DFT (LDA) gives a 2D slab of monoclinic W3MoS7Te [Cm, no. 8] (1L nanosheet) (remark: doubtful) a CBM depth below vacuum of 3.86 eV.
DFT-r2SCAN gives the (11-20) facet of rhombohedral sodium bismuth sulfide [R-3m, no. 166] (4.1 Å thick film) a CBM depth below vacuum of 2.43 eV.
DFT-PBE gives a 2D slab of Sn2SeSO8 (remark: doubtful) a CBM depth below vacuum of 3.79 eV.
DFT-r2SCAN gives the (10-10) surface of wurtzite GaSb [P63mc] (3.7 Å film) a CBM depth below vacuum of 3.68 eV. Measurements on GaSb (zinc blende, F-43m) find an electron affinity of 4.06 eV.
PBE+D3(BJ) gives a 2D slab of orthorhombic CuTeBr [Fddd, no. 70] (2-layer slab) a CBM depth below vacuum of 4.20 eV.
DFT-PBEsol predicts that the (110) facet of zircon-type thorium silicate (12.6 Å thick film) has a CBM depth below vacuum of 2.78 eV.
r2SCAN+rVV10 predicts that a 2D slab of monoclinic HfZrS4 [P2_1/m, no. 11] (2-layer slab) has a CBM depth below vacuum of 5.33 eV.
HSE06@PBE predicts that a sheet of α-MoCl3 [C2/m] (1 layer) has a CBM depth below vacuum of 4.26 eV.
DFT-r2SCAN predicts that the (0001) facet of akimotoite (magnesium metasilicate) (18.3 Å thick film) has a CBM depth below vacuum of 0.61 eV.
DFT-PBEsol predicts that the (11-20) facet of trigonal MgCdZnO3 [P3m1, no. 156] (10.0 Å thick film) has a CBM depth below vacuum of 4.52 eV.
WC gives the (11-20) facet of trigonal ScAlN2 [P3m1, no. 156] (10.0 Å thick film) a CBM depth below vacuum of 1.70 eV.
DFT-PBEsol predicts that the (11-20) facet of rhombohedral In4AlN2Sb3 [R3m, no. 160] (4.1 Å thick film) has a CBM depth below vacuum of 3.94 eV.
PBE+D3 gives a 2D slab of monoclinic Sn2GeSe6 [C2/m, no. 12] (2-layer slab) a CBM depth below vacuum of 5.51 eV.
DFT-r2SCAN predicts that the (11-20) facet of rhombohedral Pb4SnSe5 [R-3m, no. 166] (4.4 Å thick film) has a CBM depth below vacuum of 3.24 eV.
DFT-PBE gives the (10-10) facet of wurtzite indium phosphide (3.6 Å thick film) a CBM depth below vacuum of 3.76 eV. Experiment gives InP (F-43m) an electron affinity of 4.4 eV (300 K).
DFT-PBEsol predicts that Br_Cl (next to 2 Ti) in a sheet of ZnTiO2Cl2 (1 of 8 replaced) (remark: doubtful) has a CBM depth below vacuum of 5.28 eV.